Simulation summary

We ran r2SCAN meta-GGA on the (001) surface of Ti2AuBe2 [P4/mbm] and found that its surface energy γ is 2.39 J/m².